Calculated properties

Within r2SCAN+U shifted to the HSE06 gap, RbBa2Ni2F9 (space group R3m) is found to have a long-wavelength refractive index of 1.57, a high-frequency dielectric constant ε_∞ of 2.46, a RI at 589 nm of 1.58, a birefringence in the long-wavelength limit of 0.002, an optical anisotropy Δn (589 nm) of 0.002 and a constringence of 79.
Cu4 Sb1 Sn1 (space group F-43m) was studied in DFT (r2SCAN), where its Re(ε) at 633 nm equals -16 and its imaginary part of the dielectric constant at a wavelength of 633 nm equals 37.